Calculated properties

Calculations on a neutral niobium-site vacancy in Ba2GaNbO6 (space group No. 123) (40-atom supercell, referenced to the pure elements) with r²SCAN+D3(BJ) (remark: doubtful: it includes the strain energy of another functional's geometry) yield a defect formation energy of 16.4 eV.